Calculated properties

## LuScPt2Bi2 (R3m)
r²SCAN results
near-Fermi-level density of states (DOS, window half-width ≈ 0.4 eV): 0.065 states/eV per atom

## AgAu4Y (F-43m), Pd replacing Au (Pd_Au), 1-in-16 replacement
PBE results
near-Fermi-level density of states (DOS, window half-width ≈ 0.4 eV): 0.446 states/eV per atom

## Ni9PtCo2 (P4/mmm)
PBE results
near-Fermi-level density of states (DOS, window half-width ≈ 0.4 eV): 1.441 states/eV per atom
spin polarization around the Fermi energy: -66.36 %
largest atomic spin magnetic moment: 1.778 Bohr magnetons

## MoWTe4 (Pm)
PBE+D3(BJ) results
near-Fermi-level density of states (DOS, window half-width ≈ 0.4 eV): 0.331 states/eV per atom

## HfSc2SrGe2 (I4mm)
PBE results
remark: doubtful: the average over energy may be far from the value at the Fermi level itself, and can even change the other way
near-Fermi-level density of states (DOS, window half-width ≈ 0.4 eV): 0.995 states/eV per atom

## Al2Mg (I4/mmm), neutral Al-on-Mg antisite (Al_Mg), 27-atom host supercell
PBEsol results
near-Fermi-level density of states (DOS, window half-width ≈ 0.4 eV): 0.399 states/eV per atom

## Ir2WNbO8 (Cmmm), neutral missing O atom (v_O) (next to 2 Ir and 1 Nb), 24-atom host supercell
r²SCAN results
near-Fermi-level density of states (DOS, window half-width ≈ 0.4 eV): 0.276 states/eV per atom

## Cd2SSe (R-3m), Cl replacing S (Cl_S), with 25% chlorine
r²SCAN results
remark: doubtful
near-Fermi-level density of states (DOS, window half-width ≈ 0.4 eV): 0.097 states/eV per atom